HSE06 run on interstitial O near the interface of amorphous ZrO2 on amorphous Al2O3, 1.5 Å into the amorphous Al2O3 from interface 1, bonded to 1 Al + 3 Zr at charge +2, bonded to 3 Al + 1 Zr at charge -2 (remark: one site in one model; a metastable level; not converged with the cell's size; this method missed its lab check) finished: thermodynamic transition level ε(0/-1) relative to the valence band maximum of amorphous ZrO₂ = 2.42 eV, energy from the 0/-1 transition level up to the amorphous ZrO₂ CBM = 2.64 eV, thermodynamic transition level ε(0/-1) relative to the valence band maximum of amorphous Al₂O₃ = 2.42 eV, energy from the 0/-1 transition level up to the amorphous Al₂O₃ CBM = 3.02 eV